DFT results

| formula | space group | method | result |
|---|---|---|---|
| MnPaF$_{6}$ | R$\bar{3}$ | r2SCAN+U | magnitude of the spin contribution to the manganese magnetic moment in the presence of SOC 4.27 μB; magnitude of the spin contribution to the protactinium magnetic moment in the presence of SOC 0.77 μB; total spin mag. moment incl. SO coupling 5.94 μB per formula unit |
| Rb$_{3}$BiU$_{3}$Se$_{8}$ | R$\bar{3}$m | r2SCAN+rVV10 | magnitude of the spin contribution to the uranium magnetic moment in the presence of SOC 2.32 μB; total spin mag. moment incl. SO coupling 7.65 μB per formula unit |
| Hg$_{2}$RhV$_{2}$S$_{6}$ | C2/m | r2SCAN+rVV10 | magnitude of the spin contribution to the vanadium magnetic moment in the presence of SOC 0.95 μB; total spin mag. moment incl. SO coupling 1.67 μB per formula unit |
| Tl5UTe4 | C2/m | r2SCAN+rVV10 | magnitude of the spin contribution to the uranium magnetic moment in the presence of SOC 2.42 μB |
| PaNbVO$_{6}$ | P$\bar{3}$1c | r2SCAN+U | magnitude of the spin contribution to the vanadium magnetic moment in the presence of SOC 2.02 μB |
| MnPt5 | P4/mmm | r2SCAN | magnitude of the spin contribution to the manganese magnetic moment in the presence of SOC 3.90 μB |
| CsRbNpBr$_{6}$ | P$\bar{3}$1c | r2SCAN+rVV10 | magnitude of the spin contribution to the neptunium magnetic moment in the presence of SOC 2.82 μB; total spin mag. moment incl. SO coupling 2.88 μB per formula unit |
| Yb2Te5O13 | P-1 | r2SCAN+rVV10 | magnitude of the spin contribution to the ytterbium magnetic moment in the presence of SOC 0.86 μB |
| LiUS2 | R-3m | r2SCAN | magnitude of the spin contribution to the uranium magnetic moment in the presence of SOC 2.30 μB |
| EuLuAuTe$_{3}$ | P2$_{1}$/m | r2SCAN+rVV10 | magnitude of the spin contribution to the europium magnetic moment in the presence of SOC 6.84 μB; total spin mag. moment incl. SO coupling 6.95 μB per formula unit |
| YbPt$_{2}$Si | Pnma | r2SCAN | magnitude of the spin contribution to the ytterbium magnetic moment in the presence of SOC 0.30 μB |
| monoclinic CoYbB5O10 | #14 | r2SCAN+U | magnitude of the spin contribution to the ytterbium magnetic moment in the presence of SOC 0.85 μB; magnitude of the spin contribution to the cobalt magnetic moment in the presence of SOC 2.61 μB |
| CsPbNpTe$_{3}$ | P2$_{1}$/m | r2SCAN+rVV10 | magnitude of the spin contribution to the neptunium magnetic moment in the presence of SOC 3.69 μB; total spin mag. moment incl. SO coupling 3.87 μB per formula unit |
| Pu$_{2}$HCl$_{8}$ | P$\bar{1}$ | r2SCAN+U | magnitude of the spin contribution to the plutonium magnetic moment in the presence of SOC 4.16 μB; total spin mag. moment incl. SO coupling 8.71 μB per formula unit |
| Na$_{3}$Pu$_{2}$VSe$_{6}$ | C2/m | r2SCAN | magnitude of the spin contribution to the plutonium magnetic moment in the presence of SOC 4.41 μB; magnitude of the spin contribution to the vanadium magnetic moment in the presence of SOC 2.37 μB; total spin mag. moment incl. SO coupling 11.69 μB per formula unit |
| CaCrNpO$_{6}$ | C2/c | r2SCAN | magnitude of the spin contribution to the chromium magnetic moment in the presence of SOC 1.56 μB; magnitude of the spin contribution to the neptunium magnetic moment in the presence of SOC 1.00 μB; total spin mag. moment incl. SO coupling 2.93 μB per formula unit |